Simulation summary

At the r2SCAN level, an O vacancy near the SiO₂/Si(001) interface (model 2) (1.4 Å into the Si from interface 1, total charge 0, reaction: Si-Si + H2O → Si-OH + H-Si) (remark: one path at one site in one model; may include a change elsewhere in the stack; not checked against measurements) shows an energy barrier from the initial state to the transition state of 1.29 eV, an energy of the transition state relative to the final state of 1.36 eV and a total-energy change from initial to final state of -0.07 eV.
According to r2SCAN+rVV10, a regular Si-N bond near the interface of nitrided SiO2 on the polar faces of 4H-SiC (0.3 Å into the amorphous SiO2 from interface 1, the Si face, (0001), of 4H-SiC against nitrided SiO2, total charge 0, reaction: Si-N + H2 → Si-H + H-N) (remark: one path at one site in one model; more than one step, with one saddle converged; not checked against measurements) has an energy barrier from the initial state to the transition state of 1.89 eV and an energy of the transition state relative to the final state of 1.12 eV.
At the r2SCAN level, normal O site near the interface of an amorphous SiO₂ film on amorphous InGaZnO₄ (model 2) (4.2 Å into the amorphous InGaZnO4 from interface 1, total charge +1, reaction: O-H → H on another O, sought towards the channel's middle) (remark: one path at one site in one model; an end point may not be fully relaxed; more than one step, with one saddle converged; not checked against measurements) shows an energy barrier from the initial state to the transition state of 0.40 eV and an energy of the transition state relative to the final state of 1.19 eV.
According to r2SCAN, defect-free O site near the all-amorphous interface of HfO₂ on InGa₃Zn₂O₈ (5.5 Å into the amorphous HfO2 from interface 2, total charge +1, reaction: O-H → H on another O, sought towards the channel's middle) (remark: one path at one site in one model; not checked against measurements) has an energy barrier from the initial state to the transition state of 0.03 eV, an energy of the transition state relative to the final state of 0.66 eV and a total-energy change from initial to final state of -0.63 eV.
At the HSE06 level, a Si dangling bond (backed by two Si and one Ge, a centre of the Pb family) near the interface of Si₀.₇₅Ge₀.₂₅(001)/SiO₂ interface with Si₀.₇₅Ge₀.₂₅ pseudomorphically strained to Si (0.9 Å into the Si0.75Ge0.25 from interface 1, total charge 0, reaction: Si-H + HCl → Si-Cl + H2) (remark: one path at one site in one model; not checked against measurements) shows an energy barrier from the initial state to the transition state of 0.95 eV, an energy of the transition state relative to the final state of 1.72 eV and a total-energy change from initial to final state of -0.78 eV.
According to HSE06, a (Ga2Al)≡N• dangling bond near the Si₃N₄/polar Al₀.₂₅Ga₀.₇₅N interfaces (1.0 Å into the Al0.25Ga0.75N from interface 2, the N face, (000-1), of Al0.25Ga0.75N against Si3N4, total charge 0, reaction: N-H + H′2 → N-H′ + HH′) (remark: one path at one site in one model; an end point may not be fully relaxed; more than one step, with one saddle converged; not checked against measurements) has an energy barrier from the initial state to the transition state of 1.56 eV.
According to HISS, Si dangling-bond defect of the Si_2O≡Si type near the interface of HfSiO₄ on Si(001) (0.7 Å into the Si from interface 1, the upper (001) face of Si against HfSiO4, total charge 0, reaction: Si• + H2 → Si-H + H) (remark: one path at one site in one model; the released atom ends up bonded, not free; the same calculation in HSE06 missed its lab check) has an energy barrier from the initial state to the transition state of 0.85 eV.
According to RPBE, a Si dangling bond (backed by three N) near the interface of Si3N4 on the polar faces of GaN (5.1 Å into the amorphous Si3N4 from interface 2, the N face, (000-1), of GaN against Si3N4, total charge 0, reaction: Si-H → bare Si + H on a nearby anion) (remark: one path at one site in one model; not checked against measurements) has an energy barrier from the initial state to the transition state of 1.84 eV, an energy of the transition state relative to the final state of 0.61 eV and a total-energy change from initial to final state of 1.23 eV.